DFT results

When a selenium substitutional on oxygen (Se_{O}) (3-fold site) in monoclinic H3O2Rb (space group Cc) (1 in 12) is calculated with DFT (LDA), the calculated largest eigenvalue gap in the neighborhood of the Fermi level is 2.341 eV and the calculated HOMO-LUMO gap is 2.341 eV. We ran DFT-HSE06 on a potassium substitutional on thallium (K_{Tl}) in orthorhombic Br5Sn2Tl (space group Fmmm) (1 in 4) and found that its calculated largest eigenvalue gap in the neighborhood of the Fermi level is 2.989 eV and its calculated HOMO-LUMO gap is 2.989 eV.